Computed values

PBE run on lithium thallium bromide LiTlBr2 (P4/mmm) finished: a-axis lattice constant = 3.761 Å, c lattice constant = 23.50 Å, mass density = 5.561 g cm⁻³, mean distance to the closest neighbouring atom = 3.275 Å